Calculated properties

When the reaction Ti(N(CH3)2)3(Cp)* → Ti(CH3NCH2)(N(CH3)2)2(Cp)* + H* on Si/Ti-terminated C54-TiSi2(131) (axes a < b < c) is calculated with harmonic transition-state theory on RPBE//rev-vdW-DF2 (remark: an adsorbate's ring lies on the surface, and has nearly left its metal; the barrier may be too low, as DFT didn't follow the whole path; the reactant is unbound in this method, so this means little), the log₁₀ of the forward rate constant k_f (s⁻¹) at 200 °C is 1.2, the log₁₀ of the forward rate constant k_f (s⁻¹) at 300 °C is 3.2 and the log₁₀ of the forward rate constant k_f (s⁻¹) at 400 °C is 4.6.
When Al_Ge–S_Ge in Ge (net spin moment: 0 μB for charge +1, 1 μB for charge 0) is calculated with HISS (remark: such values missed their lab check), the luminescence band width at 0 K for capture of an electron by the defect with charge +1 is 0.06 eV and the emission linewidth at 0 K for hole capture by the 0 charge state is 0.07 eV.
We ran PBEsol on rescaled r²SCAN geometries on an extra Cl atom in amorphous Ir45Ta55 (mean over cells, without zero-point energy) (remark: not checked against measurements; the glass itself settled at a site, which makes this unsure; a most stable site has a host atom moved to another place, and a lower one may have been missed; an unconverged hop may be higher; a site's energy may be too low, if the glass itself settled; for H in metallic glasses such barriers are mostly above the measured ones; a learned potential made the glass) and found that its diffusion barrier is 2.50 eV.
When a Zn atom (neighbours O at 1.99, 2.02 and 2.04 Å; H at 1.71 Å; nearest metal Zn at 2.90 Å; 1.71 Å from the defect) at an O vacancy with one H 3.0 Å away (charge 0; as H on metal; the missing O was bonded to 2 Ga and 2 Zn; the metals nearest to the vacant site are Ga at 1.9 Å, Zn at 2.1 Å, Ga at 2.1 Å, Zn at 3.2 Å and Ga at 3.2 Å) in gallium zinc oxide (amorphous, 2 Ga per 1 Zn) is calculated with r²SCAN (remark: not checked against measurements; a learned potential made the glass; the isotropic part lacks core polarization; this form is never the stable one in HSE06), the contact hyperfine coupling to the Zn-67 nucleus is 47.4 MHz, the smallest-magnitude principal component of the zinc-67 hyperfine interaction is 44.3 MHz, the intermediate-magnitude principal component of the zinc-67 hyperfine interaction is 45.4 MHz and the zinc-67 principal hyperfine parameter A of largest magnitude is 52.5 MHz.
We ran rev-vdW-DF2 on the transition state for O penetration into the Sc-terminated ScSi(010) surface (axes c < a < b, the most weakly bound atom of an adsorbed layer of 5.2 O atoms/nm² (3 per cell), with the others left on the surface, between its most stable site up to 2.15 Å deep and that 2.15 to 4.3 Å deep) (remark: rough, as the saddle is mainly a motion of other atoms; the saddle leads to a state with a displaced host atom) and found that its O vibrational frequency (lower of two transverse modes, frozen lattice) is 334 cm⁻¹ and its frequency ν of the stiffer of the two O vibrations perpendicular to the diffusion path, host held fixed is 352 cm⁻¹.
We ran HSE06 on r²SCAN geometries on an O atom (bonded to 1 In and 2 Ga; 2.57 Å from the defect) at interstitial H (charge -1; as H on metal; nearest metals In at 1.9 Å, In at 2.0 Å, Ga at 2.7 Å, In at 3.1 Å and Zn at 3.2 Å) in non-crystalline In–Ga–Zn oxide with [In]:[Ga]:[Zn] = 2:3:1 (remark: such values missed their lab check; a learned potential made the glass; usually not the lowest form at this charge; includes a lasting rearrangement of the glass) and found that its C_Q (e²qQ/h) of ¹⁷O is 5.54 MHz.
We ran PBE0-D3(BJ)/SMD//B3LYP-D4 with no outer waters on the aqueous conversion of [TiO(C2H4NO2)2(OH)2]²⁻ (distorted octahedral, singlet, ligand bound by 2 amine N and 1 carboxyl O) to [TiO(C2H4NO2)2(OH)2]²⁻ (octahedral, singlet, ligand bound by 1 amine N and 2 carboxyl O) (ligand, in any protonation state: glycinate) (remark: not checked against measurements) and found that its ΔG°(25 °C) is -2.4 kJ mol⁻¹.
When an O atom (bonded to 4 In at 2.11 to 2.33 Å) in amorphous In-Ga oxide (In:Ga = 1:1) (defect-free, quenched sample 8) is calculated with r²SCAN with semicore states (remark: such values missed their lab check; a learned potential made the glass), the C_Q (e²qQ/h) of ¹⁷O is -1.60 MHz.
When gaseous AlCl2(NH2) (name: amidodichloroaluminium) is calculated with binary-encounter-Bethe (BEB) theory on G0W0 levels//ωB97X-D3(BJ) (remark: not checked against measurements), the electron-impact TICS at 12 eV is 0.136 Å², the electron-impact TICS at 15 eV is 1.61 Å², the electron-impact TICS at 20 eV is 4.58 Å², the electron-impact TICS at 30 eV is 8.51 Å², the electron-impact TICS at 50 eV is 11.5 Å² and the electron-impact TICS at 70 eV is 12.0 Å².
When the reaction HfCp2Cl2(g) + SiH3CH3(g) → HfSi(s) + 15/7 CpH(g) + 2/7 CH4(g) + 2 HCl(g) is calculated with optB88-vdW//rev-vdW-DF2 (remark: this method missed its lab check, putting depositions too far uphill), the reaction energy (electronic) is 4.42 eV, the Gibbs free energy of reaction at 200 °C and 1 bar partial pressure of each gas is 2.73 eV, the Gibbs free energy of reaction at 300 °C and 1 bar partial pressure of each gas is 2.40 eV and the Gibbs free energy of reaction at 400 °C and 1 bar partial pressure of each gas is 2.07 eV.
When a Sc_Ti center in anatase TiO2 in I41/amd, No. 141 (net spin moment: 1 μB for charge 0, 0 μB for charge -1) is calculated with HSE06 (remark: the same atoms are lower as another defect), the mass-weighted structural difference ΔQ = (Σ m_i ΔR_i²)^½ between charge states 0 and -1 is 2.55 amu^½ Å and the peak atomic displacement for the 0/-1 charge-state pair is 0.21 angstrom.
We ran harmonic transition-state theory on optB88-vdW//rev-vdW-DF2 on the reaction Ru(cyclo[C(CH2CH2)CHCHCHCH])(EtCp)* → Ru(EtCp)* + cyclo[C(CH2CH2)CHCHCHCH]* on Ru(10-11) (remark: the same calculation in rev-vdW-DF2 missed its lab check on barriers; an adsorbate's ring lies on the surface, and has nearly left its metal) and found that its log₁₀ of the forward rate constant k_f (s⁻¹) at 200 °C is 11.5, its log₁₀ of the forward rate constant k_f (s⁻¹) at 300 °C is 11.8 and its log₁₀ of the forward rate constant k_f (s⁻¹) at 400 °C is 12.0.
When a Si atom (bonded to 3 C and N) of intact adsorbed SiMe3(NMe2) on beta-Si3N4 (10-10) (clean surface) (surface concentration Γ = 0.76 nm⁻²) is calculated with r²SCAN ΔSCF on r²SCAN+rVV10 geometries (remark: its lab check passed, but had no case like this; a bond of the surface opens), the binding energy E_b of the silicon 2p3/2 level with respect to the vacuum level of the surface without adsorbates (calibrated to one measured line) is 107.20 eV, the Si 2p3/2 binding energy shift relative to the substrate peak is -0.19 eV, the ΔBE_initial(Si 2p3/2) vs. substrate peak is -0.57 eV and the relaxation contribution to the Si 2p3/2 chemical shift with respect to the substrate peak is 0.38 eV.
When S_As–Va_Ga in As1 Ga1 (charge 0, spin 1, about Cs symmetry, nucleus: As with 4 Ga at 2.45 to 2.48 Å, 4.09 Å from the atom with the most spin, mean of 2 alike) is calculated with HSE06 (remark: the ground state is unsure; the isotropic part lacks core polarization; in a test radical the isotropic part was over 25% off the all-electron value), the isotropic part of the ⁷⁵As hyperfine interaction is 8.41 MHz and the ⁷⁵As dipolar hyperfine coupling A_dip (A∥ = A_iso + 2A_dip) is 8.93 MHz.
We ran PBEsol on a 5-atom Mg cluster on Si(111), with one CH3 on each top Si atom (lowest form found, unreacted with the surface) (remark: the same calculation in r2SCAN+rVV10 missed its lab check; a larger cell may hold a lower, longer shape) and found that its E_b = [n E_adatom/slab − E_cluster/slab − (n − 1) E_slab]/n is 0.45 eV, its E_detach (one atom to an isolated adatom) is 0.51 eV, its ΔE per atom relative to bulk metal is 1.22 eV, its E_bind per atom, free-atom reference (positive = stable) is 0.50 eV and its E_frag (3 + 2 atoms, fragments adsorbed) is 1.32 eV.
We ran LAK on r²SCAN geometries on an O atom (bonded to 3 Ga; to 4 Ga without the defect; 3.06 Å from the defect) at an O vacancy (charge 0; the missing O was bonded to 1 In and 2 Ga; nearest metals Ga at 1.6 Å, Ga at 2.1 Å, In at 2.2 Å, Ga at 3.0 Å and Ga at 3.3 Å) in amorphous In-Ga oxide (In:Ga = 1:5) (remark: such values missed their lab check; a learned potential made the glass) and found that its C_Q (e²qQ/h) of ¹⁷O is 2.70 MHz.